Calculated properties

Within DD-r2SCAN, a lead substitutional on hafnium ($\mathrm{Pb_{Hf}}$) in monoclinic hafnium(IV) oxide (P2$_1$/c, no. 14) (total magnetic moment 0 μB for q = 0 and 1 μB for q = -1) (remark: one charge is never the lowest (negative U); such values missed their lab check) is found to have an emission FWHM at 0 K for electron capture in charge state 0 of 0.63 eV.
Within HISS, N occupying the oxygen site in amorphous 1:3:2 In-Ga-Zn oxide (O site with Ga–O = 1.87 Å and In–O = 2.07, 2.07 Å before defect formation) (remark: a learned potential made the glass; not checked against measurements, and a related check on crystals missed; a single hole may be bound too weakly; one site in one model) is found to have an effective Hubbard correlation energy U of the defect of 1.98 eV.
Within DD-r2SCAN, a nitrogen substitutional on oxygen ($\mathrm{N_{O}}$) in rhombohedral perovskite lanthanum aluminium oxide (lowest-energy configuration for each charge state) (remark: rough, as the host's stress is far from linear; the supercell may bias an open shell's anisotropy; not checked against measurements) is found to have a minimum principal component of the elastic dipole tensor for q = 0 (positive = expansive) of -0.2 eV, an intermediate eigenvalue of the elastic dipole tensor in charge state 0 (positive for lattice expansion) of 4.2 eV and a largest principal value of the elastic dipole tensor in charge state 0 (positive for lattice expansion) of 6.1 eV.
The reaction Zr(NMe2)4 → Zr(NMe2)3* + NMe2* (with further changes of bonds; Zr(NMe2)4 = tetrakis(dimethylamido)zirconium) on Cu$_2$O(100) with 5.6 bridging OH/nm² (model of native copper oxide) (supercell area of 1.43 nm²) was studied in optB88-vdW//r2SCAN+rVV10 (remark: r2SCAN+rVV10 missed its lab check on barriers; crowded by its periodic images; includes a rearrangement of the surface; the saddle may be that of another motion), where its activation energy from the adsorbed state equals 0.59 eV.
Within RPBE//r2SCAN+rVV10, the reaction Hf(Me2amd)2* + 2 F* → Hf vacancy + HfF2(Me2amd)2(g) (Me2amd = N,N'-dimethylacetamidinate) at a top Hf atom (originally bonded to 6 F) on HfF$_4$(100) surface (cell area 1.52 nm²) (remark: not checked against measurements; a state may be metastable) is found to have an energy change on desorption of the etch product of -0.39 eV.
Within ωB97M-V//ωB97X-D3(BJ), gaseous Si(NMe2)3(OH) (name: tris(dimethylamino)(hydroxy)silane) is found to have a N 2p AO contribution to the ionized MO (vertical ionization) of 74 %, a H 1s AO contribution to the ionized MO (vertical ionization) of 18 % and an RMS radius of the vertically ionized orbital of 2.2 Å.
C on Al's site in zinc-blende AlAs (F-43m) (charge -1, no free-carrier scattering, 1e20 defects/cm³) was studied in HSE06 (partly with r2SCAN force constants) + T-matrix and Boltzmann transport (remark: the same calculation in r2SCAN missed its lab check on dopants that give free carriers; the defect's scattering is probably a little low; from a small supercell, whose images affect the defect strongly; the force constants are rough), where its mean phonon-defect scattering rate at 0.5 THz (force-constant perturbation only) equals 0.045 ns⁻¹, its mean phonon-defect scattering rate at 1 THz (force-constant perturbation only) equals 0.83 ns⁻¹, its mean phonon-defect scattering rate at 1.5 THz (force-constant perturbation only) equals 5.3 ns⁻¹, its mean phonon-defect scattering rate at 2 THz (force-constant perturbation only) equals 23 ns⁻¹, its mean phonon-defect scattering rate at 3 THz (force-constant perturbation only) equals 34 ns⁻¹ and its mean phonon-defect scattering rate at 4 THz (force-constant perturbation only) equals 31 ns⁻¹.
Within RPBE on r2SCAN+rVV10 geometries, one Ta atom on a free-standing octahedral (1T) HfS$_2$ monolayer missing one S atom from the upper face and a nearest S atom from the lower face (remark: the same calculation in r2SCAN+rVV10 missed its lab check) is found to have a binding energy at the most stable site, relative to the free atom (positive = bound) of 5.26 eV, a saddle-point energy for permeation relative to the free atom of -3.38 eV, an energy of the most strongly bound site measured from the adatom state on the pristine sheet of -0.59 eV and a relative energy of the pass-through transition state (zero: adatom on pristine sheet) of 1.30 eV.
Within binary-encounter-Bethe (BEB) theory on Hartree-Fock orbitals with an ωB97M-V threshold, gaseous OsF3 (name: osmium trifluoride) (remark: not checked against measurements; Hartree-Fock's electronic state may differ from DFT's) is found to have a Maxwellian electron-impact ionization rate coefficient at T$_e$ = 2 eV of 5e-17 m³/s, a Maxwellian electron-impact ionization rate coefficient at T$_e$ = 3 eV of 5.2e-16 m³/s, a Maxwellian electron-impact ionization rate coefficient at T$_e$ = 5 eV of 4.6e-15 m³/s and a Maxwellian electron-impact ionization rate coefficient at T$_e$ = 10 eV of 3.2e-14 m³/s.
Within r2SCAN+rVV10, the reaction Zn* + 2 F* + 2 HI(g) → Zn vacancy + ZnI2(g) + 2 HF(g) at a top Zn atom (originally bonded to 4 F and 1 O) on fluorinated wurtzite ZnO(10-10), with 11.9 F per nm² (1.34 nm² cell) (remark: this method missed its lab check on which materials etch; the surface is metastable, as it has a lower form) is found to have a ΔE$_{overall}$ per atom removed of 0.93 eV.
the protolytic cleavage of a ligand from Al(CH$_3$)$_3$ by CH$_3$CH(CH$_3$)OH yielding Al(CH$_3$CH(CH$_3$)O)(CH$_3$)$_2$ and CH$_4$ in the gas phase was studied in ωB97X-D3(BJ), where its reacting Al-C bond length in reactant 1 equals 1.96 Å, its Al-C Mayer BO (reacting bond, reactant 1) equals 1.05, its atomic charge of Al in the first reactant from Hirshfeld population analysis equals 0.59 e, its H–O bond length (reacting bond, second reactant) equals 0.96 Å and its Mayer bond index for the H-O bond that reacts in the second reactant equals 0.98.
the gas-phase dissociation 1,4-C6H4(NH2)2 → C6H6N (SMILES Nc1cc[c]cc1) + NH2 (parent molecule: 1,4-diaminobenzene) was studied in r2SCAN-D4//ωB97X-D3(BJ) (remark: not checked against measurements), where its bond dissociation energy at 0 K equals 4.12 eV.
Within HISS, oxygen vacancy, low-density amorphous InGaZnO$_4$, 4.75 g/cc (168-atom supercell, sample 5) (remark: a learned potential made the glass; not checked against measurements) is found to have an E$_c$ − E(+2/0), lowest-energy site for each charge state of 0.46 eV.
Within r²SCAN, a carbon–nitrogen defect pair ($\mathrm{C_{O}}$–$\mathrm{N_{O}}$) in monoclinic zirconium(IV) oxide (lowest-energy configuration for each charge state) (remark: the supercell may bias an open shell's anisotropy; not checked against measurements) is found to have a lowest principal elastic dipole moment at charge +2 and E$_F$ = E$_v$ (positive sign: defect expands the lattice) of 0.2 eV, an intermediate principal value of the elastic dipole tensor (positive = expansive) for charge state +2, Fermi level at the VBM of 1.7 eV and a largest eigenvalue of the defect force-dipole tensor at charge +2, with the Fermi level at the valence band edge (positive when the defect expands the lattice) of 6.9 eV.
Within r2SCAN+rVV10, one Kr atom in a-SiCN:H with 39 at.% H (modeled as Si$_{36}$N$_{22}$C$_{28}$H$_{54}$) (at the transition state in the bottleneck of one simulation cell, centered 1.34 Å from the nearest atom of the unperturbed glass, shortest contact Kr···H 2.40 Å) (remark: the glass is a bond-switching model) is found to have an atoms-in-molecules (AIM) charge on krypton of 0.00 e, a largest atomic displacement u$_{max}$ (glass atoms only) of 2.40 Å and a deformation energy of the glass of 1.30 eV.
Within r²SCAN, the Σ9 (221)[1-10] symmetric tilt grain boundary in CsCl-type NiAl (0 K tensile test along the boundary normal without Poisson contraction, 56-site bicrystal, smallest width 4.0 Å, boundary separation 14 Å, cutoff energy 450 eV, strain referenced to the pristine bicrystal length, tensile positive) (remark: a lower structure of the boundary may exist) is found to have a normal traction at 18% strain of 22.2 GPa, a normal traction at 19.5% strain of 22.4 GPa and a normal traction at 20.25% strain of 22.6 GPa.
Within transition-state theory on ωB97M-V//r2SCAN+rVV10, the reaction [C2H3O2]* + Ru(EtCp)(dmpd) → dmpd* + [C2H3O2]Ru(EtCp) (Ru(EtCp)(dmpd) = (2,4-dimethylpentadienyl)(ethylcyclopentadienyl)ruthenium) at a full inhibitor layer of acetic acid (bound by AcOH + NH2* → C2H3O2* + NH3; 4.3 per nm²) on NH$_2$/NH-terminated amorphous Si$_3$N$_4$ (4.3 NH$_2$/nm², 4.3 NH/nm²) (1.16 nm² slab cell, gas phase at 10 Pa) (remark: not checked against measurements; from a constrained structure, not a true saddle; its edge-sharing tetrahedra may be unusually reactive; one patch of a glass that a learned potential made; the final products' energy is unknown; the slab has a lower form; with estimated vibrations) is found to have a lg(r$_{net}$ / s⁻¹) per site, competing pathways excluded, T = 150 °C of -54.1, a lg(r$_{net}$ / s⁻¹) per site, competing pathways excluded, T = 250 °C of -43.9 and a lg(r$_{net}$ / s⁻¹) per site, competing pathways excluded, T = 350 °C of -36.9.
Within ωB97M-V//r2SCAN+rVV10, (cyclopentadienyl)tris(dimethylamido)hafnium adsorbed on a full inhibitor layer of bis(dimethylamino)dimethylsilane (bound by SiMe2(NMe2)2 + H* → SiC4H12N* + C2H7N; 2.1 per nm²), less one molecule per cell, on amorphous SiO$_2$ with 4.1 OH/nm² (supercell area of 1.45 nm²) (remark: not checked against measurements; one patch of a glass that a learned potential made; the reference layer relaxed to a lower form; the slab has a lower form) is found to have a molecular E$_{ads}$, negative for exothermic adsorption of -0.98 eV.
Within a collision-limit estimate on ωB97M(2)//PBE0-D3(BJ), the gas-phase reaction SnF4(NH2Me) → SnF4 + MeNH2 (remark: not checked against measurements) is found to have a log10 of the upper limit to the high-pressure-limit rate constant (s⁻¹) at 200 °C of 3.4, a log10 of the upper limit to the high-pressure-limit rate constant (s⁻¹) at 300 °C of 5.9 and a log10 of the upper limit to the high-pressure-limit rate constant (s⁻¹) at 400 °C of 7.6.
an O monovacancy next to 2 Al substituted for 2 Hf near the interface of amorphous InGa$_3$Zn$_2$O$_8$ capped with amorphous HfO$_2$ (d$_{int}$ = 0.2 Å (in a-HfO$_2$, from interface #1)) was studied in HSE (remark: one site in one model; shallow levels aren't counted; a nearby site is lower; a lower state of another sort isn't counted), where its stable charge state across the a-InGa$_3$Zn$_2$O$_8$ band gap equals 0.00 e.
The band of the Si-H stretch of SiH bonded to two Ge and Si (one mode per cell) at the reacting site after the step Si2H6(g) → Si2H5* + H* (at the two atoms of one dimer (bare Si and bare Si)) on clean Si0.25Ge0.75(001)-2×1 (2.5 nm² cell) was studied in GGA-PBEsol (remark: the product may have lower forms), where its harmonic vibrational wavenumber ν̃ equals 2084 1/cm.
the reaction Ti(N(CH3)2)3Cp(g) + 4 Al(CH3)3(g) + 9/2 H2(g) → Al3Ti(s) + AlCp(g) + 3 CH3NCH2(g) + 12 CH4(g) was studied in ωB97M-V with measured sublimation enthalpies and rev-vdW-DF2's formation energy of the solid (remark: this method missed its lab check), where its reaction enthalpy at 298 K equals -2.82 eV.
Oxygen at an interstitial site ($\mathrm{O_{i}}$) in germanium (at the measured lattice, charge 0, C1 but nearly C2 symmetry, local vibrational mode: the 2nd highest of 2) was studied in HSE, where its harmonic vibrational frequency (64-site supercell, single k-point) equals 427 1/cm.
the CO$_2$* → CO* + O* step on an Ru(0001) surface pre-dosed with 9.8 CO per nm² (A = 1.02 nm²) was studied in harmonic transition-state theory on r2SCAN+rVV10//rev-vdW-DF2 (remark: the same calculation in rev-vdW-DF2 missed its lab check on clean surfaces' barriers; the barrier may be too high, as the path starts above the reactants' lowest state; any barrier to entering the layer is left out), where its common logarithm of the reaction probability per surface collision from the gas phase at 300 °C, layer blocking not included equals -4.6.
Within r2SCAN + spin-orbit coupling, Pd2Ga (Pnma) (r2SCAN structure, axes b < a < c) is found to have a ballistic-limit conductance per cross-sectional area, current crossing the (111) plane of 0.590 ×10¹⁵ S/m².
Within r²SCAN, a Si dangling bond (backed by three Si) with added OH near the interface of HfO2 on Si(001) (0.7 Å from the bottom HfO$_2$/Si(001) interface (interface 2), on the Si side) (remark: one site in one model; the site was built around H, so may be tight; a lower structure may be missing; the passivant also bonds to other atoms; a nearby site is lower; a lower state of another sort isn't counted; not checked against measurements) is found to have an E$_{bind}$ (>0 = bound) relative to free OH•, charge 0 before and after of 5.61 eV, a binding energy (positive if bound) relative to a free OH radical (Fermi level at the VBM of Si) of 5.46 eV, a binding energy (positive if bound) relative to a free OH radical (Fermi level at mid-gap of Si) of 5.08 eV and a binding energy (positive if bound) relative to a free OH radical (Fermi level at the CBM of Si) of 4.70 eV.
Within RPBE//rev-vdW-DF2, HI adsorbed on the N termination of epsilon-TaN(10$\bar{1}$1) (remark: the same calculation in rev-vdW-DF2 missed its lab check on binding energies; some starts fell apart, so it may be short-lived) is found to have a harmonic Gibbs free energy of adsorption at 10 Pa and 200 °C of 0.57 eV, a harmonic Gibbs free energy of adsorption at 10 Pa and 300 °C of 0.79 eV and a harmonic Gibbs free energy of adsorption at 10 Pa and 400 °C of 1.02 eV.
Within PBE0-D3(BJ)//ωB97X-D3(BJ), the gas-phase dissociative ionization e⁻ + TiHCl2 → TiHCl + Cl⁺ + 2 e⁻ (remark: not checked against measurements) is found to have a thermochemical onset at 0 K of 17.59 eV.
Cl bound to the Rh vacancy in rhodium aluminide (Pm$\bar{3}$m, no. 221) (Cl coordination: 8 Al + 5 Rh) was studied in PBEsol on rescaled r2SCAN geometries (remark: not checked against measurements; the small cell strains the interstitial, raising its energy), where its interstitial Cl–vacancy binding energy without zero-point correction (positive = attractive) equals 4.37 eV and its vacancy trap binding energy for the chlorine interstitial (attraction positive, r2SCAN ZPVE included) equals 4.41 eV.
the gas-phase reaction e + MoCl$_2$(CO)$_3$ → CO⁺ + MoCl$_2$(CO)$_2$ + 2e was studied in PBE0-D3(BJ)//ωB97X-D3(BJ) (remark: not checked against measurements; a ground state's spin is unsure), where its thermochemical onset at 0 K equals 15.00 eV.
Within BEEF-vdW on rescaled rev-vdW-DF2 geometries, Hf in place of one Al atom 2.1 Å below the Al/Co-terminated CoAl(110) surface (remark: the same calculation in rev-vdW-DF2 missed its lab check on pure metals) is found to have a substitutional formation energy E$_{form}$ (Hf supplied by solid hafnium, Al removed to solid aluminum) of 0.38 eV and a segregation energy ΔE$_{seg}$ referenced to a like site 4.1 Å beneath the surface (negative values favour this site) of -0.24 eV.
mitrofanovite Pt$_3$Te$_4$ (R$\bar{3}$m, no. 166) (geometry optimized at the r²SCAN level) was studied in LAK (remark: without dispersion, so weakly bound layers or chains may lie too far apart), where its ballistic-limit conductance per cross-sectional area, current crossing the (0001) plane equals 0.219 ×10¹⁵ S/m², its ballistic-limit conductance per cross-sectional area, current crossing the (10$\bar{1}$0) plane equals 0.395 ×10¹⁵ S/m², its ballistic-limit conductance per cross-sectional area, current crossing the (11$\bar{2}$0) plane equals 0.388 ×10¹⁵ S/m² and its ballistic-limit conductance per cross-sectional area, current crossing the (10$\bar{1}$1) plane equals 0.396 ×10¹⁵ S/m².